Simulation summary

LDA gives In2Ga2P3As (P-4m2) a lowest Γ-point phonon frequency excluding acoustic modes (imaginary reported as negative) of 48.13 1/cm.